| compound | space group | system | functional | remark | W_sep(with N) − W_sep(pure) per N atom for rigid cleavage [eV] | critical cleavage stress σ_c for rigid separation, estimated at the PBEsol peak-stress opening [GPa] | relative change in maximum cleavage stress compared with the pristine crystal, estimated at the PBEsol peak-stress separation [%] |
|---|---|---|---|---|---|---|---|
| cobalt | P6_3/mmc | (0001) cleavage through a layer of interstitial N, N coverage 4.78 atoms nm⁻² or 1 per 4 primitive 1×1 cells, no net cell charge, cleavage through a 1.98 Å interlayer gap | RPBE on rescaled PBEsol geometries | not checked against measurements | -0.64 | 29.9 | 3.5 |